DFT results

Crystal; Space group; Case; Functional; D(E) averaged from about 0.2 eV below to about 0.2 eV above EF [states/eV per atom]
IrAgGe2; Pmn21; (100) surface, 5.5 Å film; r²SCAN; 0.475
Ca₂RhZn₃; -; film with its surfaces parallel to the (101̄0) planes, ~9 Å thick, indexed on the ordered crystal's axes, outermost Ca replaced by Y; HSE; 0.582